Calculated properties

Within r²SCAN, an O atom (bonded to 2 In and 2 Zn; 2.62 Å from the defect) at an O vacancy holding two H (charge 0; as two H on metals; the missing O was bonded to 2 In and 2 Zn; nearest metals Zn at 1.9 Å, Zn at 2.3 Å, In at 2.4 Å, In at 2.6 Å and Zn at 2.7 Å) in amorphous ternary oxide containing indium and zinc in a mole ratio of 1 to 3 (remark: such values missed their lab check; a learned potential made the glass; includes a lasting rearrangement of the glass) is found to have a C_Q (e²qQ/h) of ¹⁷O of 3.30 MHz and an asymmetry parameter of the nuclear quadrupole interaction of 0.76.

Within r²SCAN, an O atom (bonded to 3 Ga; 3.72 Å from the defect) at interstitial H (charge -1; as a hydroxyl; nearest metals Zn at 2.4 Å, Ga at 2.5 Å, Zn at 2.6 Å, Ga at 2.7 Å and Zn at 2.7 Å) in amorphous 1:2:1 indium-gallium-zinc oxide (remark: such values missed their lab check; a learned potential made the glass; it may ionize in a larger cell; metals trap two of the electrons, and in HSE06 such forms are almost never as stable as charge +1) is found to have a C_Q (e²qQ/h) of ¹⁷O of 5.73 MHz and an asymmetry parameter of the nuclear quadrupole interaction of 0.24.

beryllium- and hafnium-codoped wurtzite AlN, with 8.33% and 8.33% of cation sites occupied, respectively (stress-free, Al40Be4Hf4N48 SQS supercell, one configuration, monodomain) was studied in PBEsol (remark: not checked against measurements), where its e33 equals 2.09 C m⁻², its e31 equals -0.70 C m⁻², its e15 equals -0.30 C m⁻² and its effective piezoelectric stress coefficient e31,f of a clamped film equals -1.57 C m⁻².

An S atom (bonded to H and C, and to Cu of the surface) of intact adsorbed PhSH on adsorbate-free Cu (111) facet (adsorbed at an areal density of 1.14/nm²) was studied in PBEsol ΔSCF on r2SCAN+rVV10 geometries (remark: its lab check passed, but had no case like this), where its sulfur 2p3/2 electron binding energy below the Fermi level after calibration against a single experimental peak equals 163.90 eV.

Within r²SCAN, an O atom (neighbours Ga at 1.85 Å (which has 4 O), Ga at 1.90 Å (3 O), Zn at 2.27 Å (5 O), In at 2.36 Å (5 O); 2.69 Å from the defect) at an O vacancy (charge +1; the missing O was bonded to 2 In and 1 Ga; nearest metals Ga at 1.9 Å, In at 2.1 Å, In at 3.0 Å, Ga at 3.7 Å and Ga at 3.7 Å) in amorphous-phase InGaZnO4 (remark: not checked against measurements; a learned potential made the glass; it may ionize in a larger cell; this form is never the stable one in HSE06) is found to have an isotropic ¹⁷O hyperfine constant a_iso of -129 MHz, a principal ¹⁷O hyperfine coupling constant of smallest magnitude of -116 MHz, an intermediate-magnitude ¹⁷O A-tensor principal component of -116 MHz and an oxygen-17 principal hyperfine parameter A of largest magnitude of -156 MHz.

Within DD-PBE0 on HSE06 geometries, substitutional Ag on the Si site in α-quartz SiO2 (charge -2, spin 1/2, about C2 symmetry, nucleus: Si with 4 O at 1.56 to 1.65 Å, 3.16 Å from the atom with the most spin, mean of 2 alike) (remark: the isotropic part lacks core polarization) is found to have a Si-29 contact hyperfine constant of 3.23 MHz and a b(²⁹Si) (A∥ = a + 2b) of -0.96 MHz.

The reaction BCl3(g) + H* → BCl2* + HCl(g) (exchange with a surface group; the two bonds swap partners) at a surface Ge atom next to Si on Si(001) surface with a 2×1 surface unit cell and H termination (periodic surface cell, 2.36 nm²) was studied in r2SCAN+rVV10, where its ΔE_ZPE of the intrinsic activation barrier (adsorbed state → TS) equals -0.07 eV, its zero-point energy correction to the transition-state energy relative to the separated reactants equals -0.06 eV, its zero-point energy correction to the adsorption energy before reaction equals 0.01 eV and its zero-point vibrational energy (ZPVE) correction to the reaction energy between separated reactants and separated products equals -0.04 eV.

atomic Cl adsorbed on β-Si3N4(0001) with 6.0 OH and 6.0 NH per nm² (coverage 0.67 per nm²) was studied in r2SCAN+rVV10 (remark: not checked against measurements; a self-trapped state could be lower; the gap nearly closes, so it's sensitive to the cell and method; the surface is metastable, as it has a lower form), where its adsorption energy (negative if bound) equals -1.11 eV and its ΔE_ads relative to ½ Cl2(g) equals 0.20 eV.

Within transition-state theory on optB88-vdW//r2SCAN+rVV10, tricarbonyl(trimethylenemethane)ruthenium adsorbed on a full inhibitor layer of pivalic acid (bound by tBuCOOH → C5H9O2* + ½ H2; 3.9 per nm²) on bare TiN(100) (1.78 nm² cell, gas at 10 Pa) (remark: not checked against measurements; its electronic state is in doubt; the reference layer relaxed to a lower form; with estimated vibrations) is found to have a log10 θeq of the intact molecule at 250 °C, neglecting reactions of -9.7.

gaseous MoF4(OH) (name: tetrafluoro(hydroxo)molybdenum) was studied in ωB97X-D3(BJ), where its ZPVE equals 0.643 eV, its lowest harmonic frequency equals 124 1/cm and its maximum harmonic wavenumber ν̃_max equals 3764 1/cm.

an isolated slab with 4 metal-atom layers built from bulk ferroelectric Pca21 Hf0.5Zr0.5O2 in the (111) orientation (c-axis polarization, alternating hafnium and zirconium planes, uptake of 1 OH⁻ per 45 Å² on the positive face and as many H⁺ on the negative face) was studied in r2SCAN+rVV10 (remark: not checked against measurements), where its average metal–oxygen bond distance for O bonded to 2 cations at the negatively poled surface equals 2.00 angstrom, its Bader charge averaged over O atoms bound to 2 cations on the face with negative polarization charge equals -1.27 e, its average metal–oxygen bond distance for O bonded to 3 cations at the negatively poled surface equals 2.15 angstrom, its Bader charge averaged over O atoms bound to 3 cations on the face with negative polarization charge equals -1.34 e, its average metal–oxygen bond distance for O bonded to 4 cations at the negatively poled surface equals 2.18 angstrom and its Bader charge averaged over O atoms bound to 4 cations on the face with negative polarization charge equals -1.33 e.

Within r²SCAN, a Pd substitutional in Ru (remark: the same calculation in PBEsol missed its lab check) is found to have a P_min, lowest principal value of the elastic dipole tensor Pij (P > 0 for expansion) of 2.0 eV, a middle principal value of the elastic dipole tensor Pij (positive = expands the crystal) of 2.0 eV and a largest principal value of the elastic dipole tensor (positive for lattice expansion) of 3.2 eV.

a 6-atom Cu cluster on bare α-Al2O3(0001) (lowest form found, unreacted with the surface) was studied in rev-vdW-DF2 (remark: the same calculation in r2SCAN+rVV10 missed its lab check; the flat form isn't level), where its Eb = [n E_adatom/slab − E_cluster/slab − (n − 1) E_slab]/n equals 1.51 eV, its ΔE for detaching one adatom to infinite separation on the surface equals 2.44 eV, its ΔE per atom relative to bulk metal equals 1.03 eV, its E_bind per atom, free-atom reference (positive = stable) equals 2.57 eV, its dissociation energy into adsorbed 4-atom and 2-atom clusters equals 1.89 eV and its dissociation energy into adsorbed 3-atom and 3-atom clusters equals 2.56 eV.

A Zn atom (bonded to 4 O at 1.88 to 2.01 Å) in amorphous 2:2:1 indium-gallium-zinc oxide (quenched structure 6, no defects) was studied in HSE06 on r2SCAN geometries (remark: such values missed their lab check; a learned potential made the glass), where its ⁶⁷Zn quadrupolar coupling constant C_Q equals 13.7 MHz.

Within BEEF-vdW on rescaled rev-vdW-DF2 geometries, S in place of one Rh atom in the top plane of the Rh(111) surface (S relaxes off the site) (remark: the same calculation in rev-vdW-DF2 missed its lab check on pure metals) is found to have a substitution energy ΔE_sub (S reservoir: H2S gas minus H2, Rh reservoir: solid Rh) of -0.58 eV and a segregation energy ΔE_seg referenced to a like site 4.3 Å beneath the surface (negative values favour this site) of -1.72 eV.

Within scalar-relativistic r2SCAN, an isolated pair of neutral C and Os atoms (lowest electronic state found) is found to have an energy of the HOMO with the atoms 1.1 Å apart of -4.84 eV, an energy of the HOMO with the atoms 1.2 Å apart of -5.16 eV, an energy of the HOMO with the atoms 1.3 Å apart of -5.25 eV, an energy of the HOMO with the atoms 1.4 Å apart of -5.21 eV and an energy of the HOMO with the atoms 1.5 Å apart of -5.17 eV.

Substitutional Zn on the Si site in orthorhombic Si2N2O in Cmc21 (+1 charge state, S = 3/2, symmetry close to C1) was studied in DD-PBE0 on HSE06 geometries (remark: not fully relaxed), where its total spin population on the N atoms equals 2.76 electrons, its total spin population on the O atoms equals 0.19 electrons, its total spin population on the Si atoms equals 0.01 electrons and its total spin population on the Zn atoms equals 0.04 electrons.

Within r2SCAN ΔSCF, a Hf atom (bonded to 6 O at 1.99 to 2.21 Å; bonded to the added O; 3.1 Å into the monoclinic HfO2(010) from the electrode's outer plane) at interstitial O (1.7 Å into the monoclinic HfO2(010) from the electrode's outer plane) in a stack of TiN(001)/monoclinic HfO2(010)/TiN(001) capacitor with excess oxygen (3.7 atoms/nm²) (remark: atoms' shifts narrowly missed their lab check; one small model of the interface; includes a wider rearrangement of the stack; a final state screened by an electron from the metal, up to 1 eV under the poorly screened one; the frozen core made Hf's shifts 21% too large in test molecules) is found to have a ΔBE (Hf 4f, same atom, with defect minus without) of -0.50 eV.

Within r2SCAN+rVV10 on rev-vdW-DF2 geometries, one Na atom on free-standing monolayer 1H-TaS2 with one Ta vacancy (remark: not checked against measurements; noisy, as this method makes the sheet falsely magnetic) is found to have a penetration barrier through the sheet from the landing site of 0.92 eV.

the gas-phase reaction MoCl5 + HOSiH2OSiH2OH → Mo(OSiH2OSiH2OH)Cl4 + HCl (second reactant: a molecular model of a pair of neighbouring silanols; surface modeled: silica) was studied in ωB97X-D3(BJ) (remark: the new group bends back onto the metal, which a surface may not allow), where its length of the newly formed Mo–O bond in the first product equals 1.81 angstrom, its Mayer bond order of the new Mo-O bond in the first product equals 1.10 and its charge on Mo in the first product from Hirshfeld population analysis equals 0.73 e.

Within r2SCAN-D4//ωB97X-D3(BJ), the reaction MoCl4(NH2)(g) + e⁻ → MoCl4⁺(g) + NH2(g) + 2e⁻ (remark: not checked against measurements) is found to have a thermodynamic threshold (T = 0 K) of 10.82 eV.

The etch reaction HfF4(s) + 4 HCl(g) → HfCl4(g) + 4 HF(g) of bulk HfF4 in C2/c was studied in HSE06-D3(BJ)//r2SCAN+rVV10 (remark: only r2SCAN+rVV10 has a lab check's verdict), where its overall reaction energy, normalised to the number of atoms removed equals 2.87 eV.

wurtzite AlN with Sc on 8.33% of the cation sites ((0001) film at +2% biaxial strain, one quasi-random Al44Sc4N48 cell) was studied in r2SCAN+rVV10, where its average Bader charge per Al atom equals 2.50 e, its average Bader charge per Sc atom equals 1.90 e and its average Bader charge per N atom equals -2.45 e.

Within r²SCAN, a freestanding 0.23 nm (112) film of tetragonal Al3Ti in I4/mmm (D022 structure, 1 atomic layer) (remark: magnetic here, unlike the bulk, perhaps spuriously) is found to have a density of states at the Fermi level of 0.690 states/(eV atom).